## Si–N scission reaction between F⁻ and a water-solvated silicon nitride cluster (Si(NH2)2(OH)-NHSiH3), associative pathway, 6 additional explicit waters, etchant concentration 1 mol/L
ωB97M-V/C-PCM//B3LYP-D4 results
remark: this method missed its lab check; ωB97M-V's Si-N barriers are far below those from measured etch rates
Gibbs energy barrier at 25 °C (largest rise from the reactants or any minimum reached first): 61.4 kJ/mol
log10 of the Eyring rate per bond in s⁻¹ (25 °C, 1 mol/L of etchant): 2.0

## HF attack, with H3O⁺, on the Si-Si bond of Si(OH)2-Si in water, at an edge site of a ten-atom Si cluster capped with H that models a Si(100) surface, associative route in 1 M pre-associated etchant with 3 extra explicit solvent waters
r2SCAN-D4/SMD//B3LYP-D4 results
remark: this method missed its lab check; a lower path may exist
Gibbs energy barrier at 25 °C (largest rise from the reactants or any minimum reached first): 82.9 kJ/mol
log10 of the Eyring rate per bond in s⁻¹ (25 °C, 1 mol/L of preassociated etchant): -1.7

## cleavage of the Si–Si bond in the Si cluster model SiH(SiH3)2-SiH3 by aqueous HF2⁻, associative pathway, 4 additional explicit waters, etchant concentration 1 mol/L
ωB97M-V/C-PCM//B3LYP-D4 results
remark: this method missed its lab check
Gibbs energy barrier at 25 °C (largest rise from the reactants or any minimum reached first): 122.8 kJ/mol
log10 of the Eyring rate per bond in s⁻¹ (25 °C, 1 mol/L of etchant): -8.7

## the aqueous oxidation of the Si-Si bond of SiH(NH2)2-SiH3 (a cluster model of silicon-rich nitride) by H2O2, 3 further explicit waters, etchant at 1 mol/L, multistep oxidation
ωB97M-V/C-PCM//B3LYP-D4 results
remark: this method missed its lab check; rough, as its top isn't a saddle
Gibbs energy barrier at 25 °C (largest rise from the reactants or any minimum reached first): 64.8 kJ/mol
log10 of the Eyring rate per bond in s⁻¹ (25 °C, 1 mol/L of etchant): 1.4

## the aqueous cleavage of the Si-O bond of Si(OSiH3)(OH)2-OH (a cluster model of SiO2) by HF with H3PO4, 3 further explicit waters, etchant at 1 mol/L, its parts already together, associative path
ωB97M-V/C-PCM//B3LYP-D4 results
remark: this method missed its lab check
Gibbs energy barrier at 25 °C (largest rise from the reactants or any minimum reached first): 64.7 kJ/mol
log10 of the Eyring rate per bond in s⁻¹ (25 °C, 1 mol/L of preassociated etchant): 1.5

## aqueous cleavage of the Ge-Si bond of GeH2-Si on an edge of a ten-atom cage cut from silicon and capped with H, as on a (100) face, with Si elsewhere (a cluster model of SiGe) by OH⁻, 3 extra explicit H2O, [etchant] = 1 M, direct route, no adduct
ωB97M-V/SMD//B3LYP-D4 results
remark: this method missed its lab check; ωB97M-V's barriers for Ge and SiGe are far above those from measured etch rates
Gibbs energy barrier at 25 °C (largest rise from the reactants or any minimum reached first): 116.3 kJ/mol
log10 of the Eyring rate per bond in s⁻¹ (25 °C, 1 mol/L of etchant): -7.6
log10 of the second-order Eyring rate constant per bond in L mol⁻¹ s⁻¹ (25 °C, dilute limit): -7.6

## aqueous-phase Hf–O bond breaking by H3PO4 in the Hf(OH)3-OZr(OH)3 cluster modelling doped or mixed-composition HfO2, 3 additional explicit waters, etchant concentration 1 mol L⁻¹, via initial coordination of the entering ligand to the metal, not the lowest route located
ωB97M-V/C-PCM//B3LYP-D4 results
remark: this method missed its lab check; a structure keeps a stray imaginary mode; the metal has fewer neighbors than in many solids, so may react far more easily than its film; the metal may hold too few waters; ωB97M-V's barriers on metals are below measured ones; forms with a further bridge, which can be much lower, were left out
Gibbs energy barrier at 25 °C (largest rise from the reactants or any minimum reached first): 75.7 kJ/mol

## the aqueous oxidation of the Ge-Ge bond of GeH2(OH)-GeH3 (a cluster model of germanium) by ClO⁻, 3 further explicit waters, etchant at 1 mol/L, multistep oxidation
PBE0-D3(BJ)/SMD//B3LYP-D4 results
remark: this method missed its lab check; only the oxidant's O transfer was searched, and its Cl transfer may be much faster; ωB97M-V's barriers for Ge and SiGe are far above those from measured etch rates
Gibbs energy barrier at 25 °C (largest rise from the reactants or any minimum reached first): 79.5 kJ/mol
log10 of the Eyring rate per bond in s⁻¹ (25 °C, 1 mol/L of etchant): -1.1

## aqueous cleavage of the Si-H bond of SiH(NH2)2-H (a cluster model of hydrogen-rich nitride or polysilazane) by water, extra explicit H2O: 3, medium: pure water, mechanism: associative
r2SCAN-D4/SMD//B3LYP-D4 results
remark: this method missed its lab check; another path, with a much lower barrier, may be taken instead
Gibbs energy barrier at 25 °C (largest rise from the reactants or any minimum reached first): 66.6 kJ/mol
log10 of the Eyring rate per bond in s⁻¹ (25 °C, in pure water): 1.1

## rupture of the Si–O bond of Si(NH2)2(OH)-OSiH3 (a model cluster for silicon oxynitride) by a water molecule with the aid of NH3 in aqueous solution, 3 extra explicit H2O, [etchant] = 1 M, associative alternative to the lowest pathway found
ωB97M-V/SMD//B3LYP-D4 results
remark: this method missed its lab check
Gibbs energy barrier at 25 °C (largest rise from the reactants or any minimum reached first): 78.4 kJ/mol

## H3PO4-mediated Si–O bond scission in the SiO2 model cluster SiF3-OSi(OH)3 in water, associative pathway, 6 additional explicit waters, etchant concentration 1 mol/L
ωB97M-V/SMD//B3LYP-D4 results
remark: this method missed its lab check; a lower path may exist
Gibbs energy barrier at 25 °C (largest rise from the reactants or any minimum reached first): 38.3 kJ/mol
log10 of the Eyring rate per bond in s⁻¹ (25 °C, 1 mol/L of etchant): 6.1
log10 of the second-order Eyring rate constant per bond in L mol⁻¹ s⁻¹ (25 °C, dilute limit): 6.1

## hydrolysis of the Hf–O bond in the HfO2 cluster model Hf(OH)3-OHf(OH)3 by H2O in aqueous solution, hydrolytic cleavage in neat water with 4 additional explicit waters
r2SCAN-D4/SMD//B3LYP-D4 results
remark: this method missed its lab check; the metal has fewer neighbors than in many solids, so may react far more easily than its film; the metal may hold too few waters; ωB97M-V's barriers on metals are below measured ones; forms with a further bridge, which can be much lower, were left out
Gibbs energy barrier at 25 °C (largest rise from the reactants or any minimum reached first): 54.1 kJ/mol
log10 of the Eyring rate per bond in s⁻¹ (25 °C, in pure water): 3.3

## Zr-O bond breaking by OH⁻(aq) in ZrO2 modeled as a Zr(OH)3-OZr(OH)3 cluster, microsolvated by 6 additional H2O, c(etchant) = 1 mol/L, bond hydrolysis
r2SCAN-D4/SMD//B3LYP-D4 results
remark: this method missed its lab check; the metal has fewer neighbors than in many solids, so may react far more easily than its film; the metal may hold too few waters; ωB97M-V's barriers on metals are below measured ones; forms with a further bridge, which can be much lower, were left out
Gibbs energy barrier at 25 °C (largest rise from the reactants or any minimum reached first): 41.5 kJ/mol
log10 of the Eyring rate per bond in s⁻¹ (25 °C, 1 mol/L of etchant): 5.5

## aqueous-phase reaction of HF plus H3O⁺ with the hafnium silicate model cluster HfF3–OSi(OH)3 that breaks the Hf–O bond, 3 further explicit waters, etchant at 1 mol/L, its parts already together, a second alternative to the lowest path found, a path on which the metal first binds the new group
ωB97M-V/C-PCM//B3LYP-D4 results
remark: this method missed its lab check; the metal has fewer neighbors than in many solids, so may react far more easily than its film; the metal may hold too few waters; ωB97M-V's barriers on metals are below measured ones; forms with a further bridge, which can be much lower, were left out
Gibbs energy barrier at 25 °C (largest rise from the reactants or any minimum reached first): 32.2 kJ/mol

## the aqueous cleavage of the Hf-N bond of HfF3-NHHf(OH)3 (a cluster model of the oxidised surface of a nitride of Hf) by F⁻, 3 further explicit waters, etchant at 1 mol/L, a path on which the metal first binds the new group
ωB97M-V/C-PCM//B3LYP-D4 results
remark: this method missed its lab check; the metal has fewer neighbors than in many solids, so may react far more easily than its film; the metal may hold too few waters; ωB97M-V's barriers on metals are below measured ones; forms with a further bridge, which can be much lower, were left out
Gibbs energy barrier at 25 °C (largest rise from the reactants or any minimum reached first): 114.9 kJ/mol
log10 of the Eyring rate per bond in s⁻¹ (25 °C, 1 mol/L of etchant): -7.3

## the aqueous oxidation of the Si-Si bond of SiH2F-SiH3 (a cluster model of silicon) by H2O2 with F⁻, 3 further explicit waters, etchant at 1 mol/L, its parts already together, multistep oxidation
DLPNO-CCSD(T)/CBS//B3LYP-D4 plus ωB97M-V/SMD solvation results
remark: this method missed its lab check
Gibbs energy barrier at 25 °C (largest rise from the reactants or any minimum reached first, even off the path): 44.6 kJ/mol
log10 of the Eyring rate per bond in s⁻¹ (25 °C, 1 mol/L of preassociated etchant): 5.0